Simulation summary

[PBEsol] LaRhP (P6_3/mmc): average linear CTE at 300 K from full quasi-harmonic PBEsol calculations = 9.2 10⁻⁶/K, PBEsol share of the thermal expansion from γ > 0 modes offset by γ < 0 modes at 300 K = 4 %
[PBEsol] La2Yb2Sb3 (I-4): average linear CTE at 300 K from full quasi-harmonic PBEsol calculations = 14.2 10⁻⁶/K, PBEsol thermal expansion mode cancellation ratio −α_neg/α_pos at 300 K = 0.0 %
[PBEsol] BaAu4Sn12 (Im-3): average linear CTE at 300 K from full quasi-harmonic PBEsol calculations = 13.6 10⁻⁶/K, PBEsol thermal expansion mode cancellation ratio −α_neg/α_pos at 300 K = 1 %
[PBEsol] Zr3Si2 (P4/mbm): average linear CTE at 300 K from full quasi-harmonic PBEsol calculations = 7.3 10⁻⁶/K, PBEsol thermal expansion mode cancellation ratio −α_neg/α_pos at 300 K = 0.0 %
[PBEsol] LuRh2In (Fm-3m): average linear CTE at 300 K from full quasi-harmonic PBEsol calculations = 10.7 10⁻⁶/K, PBEsol thermal expansion mode cancellation ratio −α_neg/α_pos at 300 K = 0.0 %
[PBEsol] ThPaC2 (R-3m): average linear CTE at 300 K from full quasi-harmonic PBEsol calculations = 6.2 10⁻⁶/K, PBEsol thermal expansion mode cancellation ratio −α_neg/α_pos at 300 K = 0.0 %, thermal pressure coefficient (∂P/∂T)_V over 300–1000 K (PBEsol) = 3.10 MPa/K
[PBEsol] NdSbTe (P4/nmm): average linear CTE at 300 K from full quasi-harmonic PBEsol calculations = 12.8 10⁻⁶/K, PBEsol share of the thermal expansion from γ > 0 modes offset by γ < 0 modes at 300 K = 0.0 %, mean linear CTE mismatch vs 8 × 10⁻⁶/K (300–1000 K, PBEsol) = 4.2 10⁻⁶/K
[PBEsol, fully quasi-harmonic] rock-salt MgS: average linear CTE at 300 K from full quasi-harmonic PBEsol calculations = 17.2 10⁻⁶/K [observed: linear thermal expansion coefficient 14.6 10⁻⁶/K (cubic)]
[PBEsol] YbRu2Si2 (I4/mmm): average linear CTE at 300 K from full quasi-harmonic PBEsol calculations = 7.2 10⁻⁶/K, PBEsol thermal expansion mode cancellation ratio −α_neg/α_pos at 300 K = 0.0 %